DFT results

Compound & Space group & System & Theory & Remark & Result & experiment \\
\hline
orthorhombic HfZrGe$_{2}$ (100) & Pmmn & 4.0 Å thick film & optB88-vdW & - & DOS near E$_{F}$ (about ±0.2 eV) 1.026 states/eV per atom & - \\
VSn3S8 & P-3m1 & sheet, 2 layers & PBE+D3(BJ) & doubtful: the cells may differ in a second way, such as a distortion that only some of them made, so their differences needn't come from the stated change & vacuum work function 6.1 eV & - \\
tetragonal SnSiO$_{4}$ (100) & P$\bar{4}$2$_{1}$m & 4.5 Å thick film & HSE06@PBE & - & theoretical energy gap 4.5 eV & - \\
MgZnSe2 & R3m & (11-20) surface, 8.2 Å film & PBEsol & - & theoretical direct band gap 2.257 eV & - \\
tetragonal In$_{2}$GaAs$_{3}$ (100) & I$\bar{4}$m2 & 8.3 Å thick film & LDA & - & surface energy 0.7 J m-2 & - \\
HfZrP2Cl2 & - & sheet & PBEsol & - & ionization potential 5.8 eV & - \\
Y2OTe2 & P-6m2 & (11-20) surface, 6.0 Å film & PBE & - & ionization potential 4.3 eV & - \\
TiNbC2 & P2/m & - & LDA (VWN) & - & DOS near E$_{F}$ (about ±0.4 eV) 0.311 states/eV per atom & - \\
bcc Fe & Im-3m & (110) surface, 9.9 Å film & PBEsol & - & vacuum work function 5.0 eV & work function 5.05 eV (bcc, single crystal, (110) face) \\
ThSb & - & film, in (001) orientation,, ≈13 Å thick, Sb → Sn substitution at the outermost Sb sites & r2SCAN+rVV10 & - & vacuum work function 3.9 eV & - \\
hexagonal NiFe (11$\bar{2}$0) & P$\bar{6}$m2 & 7.4 Å thick film & PBEsol & - & mean nearest-neighbour distance 2.411 Å; z$_{max}$ − z$_{min}$ of the slab's atomic positions 6.100 Å; shortest interatomic distance d$_{min}$ 2.405 Å & - \\
MnFeB2 & Pmn21 & (100) surface, 7.4 Å film & PBEsol & - & surface energy 3.5 J m-2 & - \\
α-WSi$_{2}$ & - & (001) biaxial strain, ε$_{∥}$ = -1.2% & rev-vdW-DF2 & - & DOS near E$_{F}$ (about ±0.4 eV) 0.142 states/eV per atom & - \\
YCrO3 & Pnma & (001) surface, 10.4 Å film & PBEsol & not the ground state & surface energy 1.7 J m-2 & - \\
monoclinic Hg$_{2}$SSe (010) & Cm & 4.3 Å thick film & PBEsol & - & ionization potential 5.5 eV & - \\
Al5GaP3As3 & Cm & - & PET-MAD-S 1.6 (machine-learned potential) & - & Hill-averaged shear modulus G$_{H}$ 43.28 GPa; isotropic Young's modulus in the Voigt–Reuss–Hill (VRH) scheme 108.3 GPa; maximum zone-centre phonon frequency ω$_{max}$ of the modelled cell 415.4 cm-1; mixing energy relative to Al$_{2}$PAs and Ga$_{2}$PAs in the R3m structure 3.028 meV/atom; ν$_{H}$ 0.251; estimated Vickers hardness (empirical correlation) 6.536 GPa & - \\
tetragonal MnNiO$_{2}$ (110) & P4/mmm & 4.4 Å thick film & LDA & not the ground state & highest spin magnetic moment among all atomic sites 4.238 μB & - \\
hexagonal Mg$_{2}$Zr$_{3}$O$_{8}$ & P6$_{3}$mc & neutral zirconium vacancy defect, supercell size: 26 atoms & PBE & - & total spin magnetic moment of the cell 4.002 μB; highest spin magnetic moment among all atomic sites 0.694 μB & - \\
D019 YAl3 & P63/mmc & neutral Al interstitial, 24-atom cell & LAK & - & DOS near E$_{F}$ (about ±0.4 eV) 0.258 states/eV per atom & - \\
HfZrSe$_{4}$ & - & neutral antisite zirconium on the hafnium sublattice in a sheet, supercell size: 36 atoms & PBEsol & - & ionization potential 5.5 eV & - \\
trigonal GaAl$_{5}$N$_{4}$As$_{2}$ & P3m1 & oxygen at the nitrogen position (site 1 of 4), substituted fraction x = 1/16 & PBE & - & DOS near E$_{F}$ (about ±0.4 eV) 0.148 states/eV per atom & - \\
CuSe2 & Pnnm & (010) surface, 9.2 Å film & PBEsol & - & mean nearest-neighbour distance 2.412 Å; z$_{max}$ − z$_{min}$ of the slab's atomic positions 7.705 Å; shortest interatomic distance d$_{min}$ 2.387 Å & - \\
monoclinic Mg$_{6}$ZnCd$_{3}$O$_{10}$ & Pm & - & HSE06 & doubtful: it includes the strain energy of another functional's geometry & mixing energy relative to Mg$_{3}$Zn$_{2}$O$_{5}$ and Mg$_{3}$Cd$_{2}$O$_{5}$ in the R$\bar{3}$m structure 13.20 meV/atom & - \\
monoclinic CdHgIn$_{2}$Al$_{2}$O$_{8}$ & Pm & - & MACE-MPA-0 (machine-learned potential) & - & polycrystalline transverse sound velocity 2.334 km s⁻¹; θ$_{D}$^el 335.1 K & - \\
orthorhombic Y$_{2}$AlSi$_{2}$ (100) & Immm & 4.1 Å thick film & r2SCAN & doubtful: it includes the strain energy of another functional's geometry & surface energy 1.3 J m-2 & - \\
orthorhombic ZrO$_{2}$ & Pca2$_{1}$ & - & PBE & doubtful: it includes the strain energy of another functional's geometry & formation energy from the elements -3.4 eV per atom & ZrO2 (phase not stated): formation enthalpy -1098 kJ/mol (298.15 K) \\
monoclinic Hf$_{3}$TiSSe$_{7}$ & Cm & two-dimensional (2D) nanosheet, 2-layer stack & PW91 & - & ionization potential 5.6 eV & - \\
monoclinic CdBiS$_{2}$I & C2/m & - & PBEsol & - & harmonic mean of the directional hole effective masses 0.847 m_0 & - \\
rhombohedral VNiF (11$\bar{2}$0) & R3m & 3.9 Å thick film & PET-OMAD-S (machine-learned potential) & - & surface energy 1.5 J m-2 & - \\
Ga2AlSb3 & Imm2 & (010) surface, 6.5 Å film & RPBE & - & vacuum work function 4.5 eV & - \\
GaTeCl & Pnnm & sheet, 1 layer & r2SCAN+D3(BJ)-ATM & - & effective mass of electrons 0.31 m_0 & - \\
Sb$_{4}$SSe$_{2}$Te$_{3}$ & - & two-dimensional (2D) nanosheet & PBEsol & doubtful & ionization potential 5.2 eV & - \\